DFT results

formula & case & theory & remark & EB(O 1s) − ⟨EB(O 1s, defect-free film)⟩ [eV] \\
\hline
amorphous InZnO_x (In/Zn = 1/3) & O atom (neighbours Zn at 1.86 Å (which has 4 O), Zn at 1.91 Å (5 O), In at 2.04 Å (5 O); H at 2.17 Å; 2.16 Å from the defect) at an O vacancy with one H 2.5 Å away (charge -1; as H on metal; the missing O was bonded to 1 In and 3 Zn; the metals nearest to the vacant site are Zn at 1.5 Å, Zn at 1.7 Å, In at 2.1 Å, Zn at 2.1 Å and Zn at 3.1 Å) & r²SCAN ΔSCF & not checked against measurements; a learned potential made the glass; it may ionize in a larger cell; metals trap two of the electrons, and in HSE06 such forms are almost never as stable as charge +1; without the cell's charged background, about 0.2 eV higher per unit of positive charge & -0.70 \\
amorphous InZnO_x (In/Zn = 5/1) & O atom (of a hydroxyl; neighbours In at 2.26 Å (which has 6 O), In at 2.38 Å (6 O), In at 2.46 Å (6 O); H at 0.970 Å; 0.97 Å from the defect) at interstitial H (charge -1; as a hydroxyl; nearest metals In at 2.5 Å, In at 2.5 Å, In at 2.6 Å, In at 2.9 Å and In at 2.9 Å) & r²SCAN ΔSCF & a learned potential made the glass; the structure isn't a minimum in HSE06; it may ionize in a larger cell; metals trap two of the electrons, and in HSE06 such forms are almost never as stable as charge +1; includes a lasting rearrangement of the glass; without the cell's charged background, about 0.2 eV higher per unit of positive charge & 1.30 \\